Computed values

With r²SCAN, we obtain for Mo2SbS2 in P2_1/m, no. 11 a volumetric mass density of 6.53 g/cm³, a ΔE vs. competing phases of -7 meV/atom, an energy of cohesion of 4.55 eV per atom and a N(E_F) of 0.36 per eV per atom. Calculations on the Lu5Ir2 (111) surface in C2/c, no. 15 with r²SCAN yield a workfunction of 2.85 eV. Calculations on the LaPdGe (121) surface in Imm2, no. 44 with r²SCAN yield a surface energy per unit area of 0.94 J m⁻². With r²SCAN, we obtain for MgCoGe in P4/nmm, no. 129 (remark: the magnetic order is undecided) a maximum on-site magnetic moment of 0.36 Bohr magnetons, a magnetization of 0.00 T, a magnitude of the spin polarisation of the Fermi-level density of states of 0.0 % and an E(lowest non-FM order) − E(FM) of -1 meV per magnetic atom. With r²SCAN, we obtain for Mg2InNbO6 in R3, no. 146 a volumetric mass density of 5.22 g/cm³, a ΔE vs. competing phases of 26 meV/atom and an energy of cohesion of 5.62 eV per atom. Calculations on Sc3AlH in Pm-3m with r²SCAN+rVV10 yield a volumetric mass density of 3.12 g/cm³, an energy of cohesion of 4.14 eV per atom and a N(E_F) of 0.60 per eV per atom. Calculations on NdNiSb in P63/mmc with GGA-PBE yield a volumetric mass density of 7.84 g/cm³, a ΔE vs. competing phases of 19 meV/atom and a N(E_F) of 0.50 per eV per atom. Calculations on the KPt (11-20) surface in P6_3/mmc, no. 194 with GGA-PBE (remark: perhaps lowered by a distortion) yield a surface energy per unit area of 0.34 J m⁻².